DFT results

Task: estimate the RPBE result for a (001) film of CoAl (about 12 Å thick (on the ordered crystal's own axes)).
Answer: E_vac − E_F 4.13 eV